| Crystal | Space group | Theory | Density [g/cc] | Cohesive energy [eV/atom] |
|---|---|---|---|---|
| NaCaScF6 | P-6 | r²SCAN | 3.70 | 5.34 |